the gas-phase dissociative ionization e⁻ + Mo(NtBu)2 → Mo(NtBu)⁺ + NtBu + 2 e⁻ by r2SCAN-D4//ωB97X-D3(BJ) (remark: not checked against measurements; a ground state's spin is unsure) => thermochemical threshold at 0 K 10.57 eV
m-HfO2 (space group P21/c) with substitutional Nb at 6.25% of cation sites and N at 3.12% of anion sites, fully relaxed, single Hf30Nb2O62N2 SQS by GGA-PBEsol (remark: not checked against measurements) => total energy difference with respect to the polar Pca2_1 polymorph -69.3 meV per formula unit
gas-phase reaction e + RuH(CO)3 → Ru(CO)3 + H⁺ + 2e by r2SCAN-D4//ωB97X-D3(BJ) (remark: not checked against measurements) => thermochemical threshold at 0 K 16.18 eV
Si, (Au_Si + N_Si) complex, charge +1, spin 1/2, about C1 symmetry, nucleus: Si with 4 Si at 2.32 to 2.36 Å, 6.09 Å from the atom with the most spin by DD-PBE0 on HSE06 geometries (remark: the isotropic part lacks core polarization) => isotropic ²⁹Si hyperfine parameter A_iso -10.0 MHz, b(²⁹Si) (A∥ = a + 2b) -4.74 MHz
L10 TiAl, structure optimized with r2SCAN by r2SCAN meta-GGA => mean Fermi velocity vF 4.65 ×10⁵ m/s
wurtzite AlN with Li on 12.5% of the cation sites and P on 12.5% of the cation sites, stress-free, one quasi-random Al36Li6P6N48 cell by HSE06 hybrid DFT => longitudinal acoustic velocity along c (open circuit) 9.52 km s⁻¹
isolated neutral Mn–Rb atom pair, lowest electronic state located, positive if the negative end points away from Rb by scalar-relativistic r2SCAN => dipole moment at R = 1.2 Å -0.53 D, dipole moment at R = 1.3 Å -0.26 D, dipole moment at R = 1.4 Å 0.05 D, dipole moment at R = 1.5 Å 0.94 D, dipole moment at R = 1.6 Å 1.89 D, dipole moment at R = 1.8 Å 5.33 D
freestanding HfO2 membrane with (101) faces and 8 cation layers, derived from the polar oIII polymorph (Pca2_1), P along [001], double-sided H2O adsorption (2 per face) with 1 H⁺ removed at P+ and re-adsorbed at P−, all per 36 Å² cell by PBEsol on r2SCAN+rVV10 geometries (remark: not checked against measurements; sensitive to the arrangement of H) => ΔE_vac (P+ surface minus P− surface) 1.33 eV
InGaZnO4 in the amorphous state, Ga atom (bonded to 6 O at 1.92 to 2.23 Å), quenched, defect-free, sample ID 6 by LAK on r2SCAN geometries (remark: such values missed their lab check; a learned potential made the glass) => quadrupole interaction constant C_Q of the ⁷¹Ga nucleus 11.9 MHz
Fe_Mo defect in a free-standing 2H-MoSe2 monolayer by r2SCAN+rVV10 (remark: such values missed their lab check) => ε(+2/+1) − Ev -0.53 eV, Ec − ε(+2/+1) 2.10 eV, ε(+2/+1) − E_vac -6.11 eV, ε(+1/0) − Ev 0.27 eV, Ec − ε(+1/0) 1.30 eV, ε(+1/0) − E_vac -5.31 eV
theta-Al2O3, (Si_Al + H_i) complex, ground-state configuration in each charge state by DD-r2SCAN (remark: not checked against measurements) => relaxation volume of the defect with charge 0 1.2 Å3, biaxial strain coefficient of the formation energy, (001) plane, tensile strain positive, charge state q = 0 13 meV/%, dE_f/dε (uniaxial stress ∥ [100], tensile ε > 0, q = 0) -49 meV/%
interstitial H in amorphous Ga-Zn-O with an Ga/Zn atomic ratio of 5/1, charge state -1, H forms a hydroxyl on an O with two Ga neighbours (1.88, 2.07 Å), nearest other O 1.75 Å from H by r2SCAN meta-GGA (remark: a learned potential made the glass; this method's wavenumbers just missed their lab check) => O-H stretching mode frequency (harmonic) 3272 cm^-1, O-H bond length 0.989 Å, Bader charge of H 0.62 e
thermal ALD of Al3Ti on Al-terminated Al3Ti(110) from Ti(N(CH3)2)3Cp, then AlCl3, then H2, doses: 10 Pa for 2 s then 100 Pa for 10 s then 100 Pa for 10 s, with 5 s purges by a mean-field microkinetic model on rev-vdW-DF2 (worse than guessing on published processes) (remark: this model missed its lab check; the model has no sink for the precursor's carbon, so any that stays limits growth; saturation is unsure, as dense layers rebuild the surface; no growth of Al3Ti, with solid TiC favoured; that may be false, as this functional puts deposition too far uphill; not yet steady) => net Al growth per cycle at 100 °C -0.010 atoms/nm², net Ti growth per cycle at 100 °C 0.00 atoms/nm², net Al growth per cycle at 200 °C -0.0070 atoms/nm², net Ti growth per cycle at 200 °C 0.00 atoms/nm²
bare Ru(0001), C atom (bonded to 3 H and C; one of 3 alike) of intact adsorbed GaEt3, coverage 0.99 per nm² by PBEsol ΔSCF on r2SCAN+rVV10 geometries (remark: not checked against measurements; at best metastable, as a reacted form is lower) => C 1s XPS chemical shift from C bound to 3 H and one C in gas-phase Ga(C2H5)3, with the work function of the surface before adsorption added -0.80 eV
cubic Mo (Im-3m, No. 229), Ti_Mo + H_i defect complex, 3.61 Å pair in a 108-site cell, 1 host atom common to both first shells, H–Mo coordination number 4 by RPBE on rescaled r2SCAN geometries (remark: not checked against measurements) => pair binding energy (positive when binding is favorable) 0.027 eV
reaction Ir(Me-amd)* → Ir(CH3NC(CH3)NCH2)* + H* on Ir(111), Me-amd: N,N'-dimethylacetamidinate by optB88-vdW//rev-vdW-DF2 (remark: the same calculation in rev-vdW-DF2 missed its lab check) => activation barrier relative to the adsorbed reactant 0.94 eV
a-SiO2 on monolayer MoS2, S atom (bonded to 3 Mo at 2.39 Å; 2.8 Å from the defect's centre; 1.5 Å into the monolayer MoS2 from the interface) at an O dangling bond (backed by one Si) (charge -1; 0.7 Å into the amorphous SiO2 from the interface) in a stack by r2SCAN ΔSCF on HSE06+D3(BJ) geometries (remark: atoms' shifts narrowly missed their lab check; one small model of the interface) => EB(S 2p, with defect) − EB(S 2p, same atom without defect) -0.63 eV
a stack of MoS2, WS2 and WS2 (bottom to top) in AbA BcB CbC stacking, sites lettered from the bottom, anions in capitals, strained to a common lattice by optB86b-vdW (remark: not checked against measurements) => energy of the valence band top measured from the vacuum level above -5.435 eV, CBM energy referenced to the top-surface vacuum level -4.400 eV
C16 Zr2Ni (I4/mcm), r2SCAN structure by r2SCAN + spin-orbit coupling => mean Fermi velocity vF 2.81 ×10⁵ m/s
isolated slab with 12 metal-atom layers built from bulk P21/c Hf0.5Zr0.5O2 in the (100) orientation, Hf and Zr ordered on alternating planes, unpassivated by PBEsol on r2SCAN+rVV10 geometries (remark: not checked against measurements) => E_surf (mean of both faces) 1.70 J/m^2, total energy relative to the bulk m-phase (P21/c) 241.9 meV per cation, absolute vacuum-level difference between the two surfaces 0.00 eV
isolated neutral P–Pb atom pair, lowest-lying electronic state obtained by scalar-relativistic r2SCAN => ε_HOMO(R = 2.2 Å) -5.65 eV
gas-phase protolysis RuCp2 + CH3OH → Ru(CH3O)Cp + CpH by PW6B95-D3(BJ)//ωB97X-D3(BJ) (remark: the same calculation in ωB97M-V missed its lab check on activation energies; the saddle lies below the separated products) => H(TS) − H(separated reactants) at 298 K on the singlet (S = 0) surface 203.2 kJ mol⁻¹
α-cristobalite SiO2(101) with 4.9 single silanols per nm², etch step (*O)3Si(OH) + HF(g) + HF(g) → (*O)2SiF(OH) + *OH + HF(g) (HF breaking the Si-O back bond, with a second HF as the proton's relay), 1.63 nm² cell by rev-vdW-DF2//r2SCAN+rVV10 (remark: r2SCAN+rVV10 missed its lab check on barriers) => barrier height measured from the adsorbed state 1.38 eV, transition-state energy relative to the separated reactants 0.14 eV, reverse barrier from the adsorbed products 0.57 eV
gaseous Si(nPr)(OMe)⁺, doublet, cation of: methoxo(propyl)silicon by ωB97X-D3(BJ) => Hirshfeld charge of the silicon atom 0.64 e, Hirshfeld charge on the propyl ligand 0.29 e, Hirshfeld fragment charge of CH3O 0.07 e, Hirshfeld spin density on Si 0.64, Hirshfeld spin population on the propyl ligand 0.26, OCH3 group spin population (Hirshfeld) 0.11